First-principles data

binary-encounter-Bethe (BEB) theory on G0W0 levels//ωB97X-D3(BJ) gives gaseous ZnEt2(NCMe) (name: (acetonitrile)diethylzinc) (remark: not checked against measurements) an electron-impact TICS at 70 eV of 22.5 Å², an electron-impact TICS at 100 eV of 22.1 Å², an electron-impact TICS at 200 eV of 18.0 Å², an electron-impact TICS at 500 eV of 11.0 Å² and an electron-impact TICS at 1000 eV of 6.85 Å².
r²SCAN+rVV10 predicts that bare GaAs(110) following fluorine adsorption, 11.8 × 10¹⁴ cm⁻² F added (1.35 nm² cell) (remark: a rebuilt layer, which a real surface needn't reach) has a mean net atomic charge (Bader) of added F with 2 Ga neighbours of -0.76 e and a mean F-Ga bond length for added F bonded to 2 Ga of 1.914 Å.
r²SCAN+rVV10 on rev-vdW-DF2 geometries predicts that an ordered monolayer of the thiol C6H6S (R-SH → RS* + ½ H2, R = phenyl) on bare Nb(110) (4.34 molecules per nm², 2 per cell) (remark: not checked against measurements) has an average reaction energy per adsorbate (uncoated surface and gas as reference, negative = favourable) of -3.33 eV and a WF of the uncoated surface of 4.67 eV.
HSE06 at r²SCAN's lattice gives a complex of a vacant N site and P replacing N in wurtzite gallium mononitride (charge 0, Cs symmetry, local vibrational mode: the highest of 3, mainly a stretch of Ga-P, in a phonon gap) (remark: its lab check passed, but had no case like this) a harmonic wavenumber of 467 cm^-1.
r2SCAN gives an O atom (bonded to 1 In, 1 Ga and 2 Zn; 2.67 Å from the defect) at an O vacancy (charge 0; the missing O was bonded to 1 In, 1 Ga and 2 Zn; nearest metals In at 1.6 Å, Ga at 1.9 Å, Zn at 2.1 Å, Zn at 2.1 Å and Zn at 3.5 Å) in amorphous indium gallium zinc oxide with an atomic ratio of In:Ga:Zn = 1:3:6 (remark: not checked against measurements; a learned potential made the glass; with the core hole its sign may differ) an initial-state O 1s binding energy relative to the average for oxygen in the defect-free film of 0.48 eV and an initial-state O 1s core-level binding energy shift relative to the same atom in the defect-free structure of 0.33 eV.
rev-vdW-DF2 predicts that the band of the umbrella of CH3 bonded to C (one mode per cell) at the reacting site after the step EtSH → SEt* + H* (EtSH dissociates at a bond to H) on clean Co(0001) surface (0.8 nm² cell) (remark: not checked against measurements; the product may have lower forms) has an out-of-plane IR intensity per cell of 0.4 km/mol.
LC-ωPBE-D3(BJ)/SMD//B3LYP-D4 gives Ge–Ge bond scission by NH₂O⁻ in water for the germanium model cluster Ge(GeH₃)₂(OH)–GeH₃ (3 further explicit waters, etchant at 1 mol/L, associative path) (remark: this method missed its lab check; no saddle was found, so a constrained structure stands in for it) a ΔG(TS2, Ge–Ge cleavage) vs. separated reactants at 25 °C of 77.9 kJ/mol.
PBEsol gives randomly placed Zr atoms on Si sites in orthorhombic ZrSi₂ (zirconium disilicide) in Cmcm, orthorhombic (11.8 per 100 lattice sites, or 18% of the Si sites) (remark: the lattice partly rebuilt itself on relaxing; a cell changed shape, which a film might not allow) a density of states at the Fermi level of 0.46 states/(eV atom).